First-principles data

Al3PAs2 (I-4m2), -1% (001) biaxial strain by GFN1-xTB (tight binding) -> atomic volume 21.3 Å³ per atom